Simulation summary

When C4H6Cl10Ge4 (space group P-1, no. 2) (uniaxial strain ε = -0.5% along [010]) is calculated with r2SCAN+D3(BJ), the atomic volume is 19.3 Å3/atom. We ran PBEsol on Sn2Cu2AuNi3 (space group Amm2, no. 38) (uniaxial strain ε = +1% along [001]) and found that its atomic volume is 14.0 Å3/atom. We ran r2SCAN on Rb4TeSSe4 (space group Cm, no. 8) and found that its atomic volume is 35.1 Å3/atom. We ran PBEsol on AgInO (space group Cmme, no. 67) and found that its atomic volume is 17.9 Å3/atom.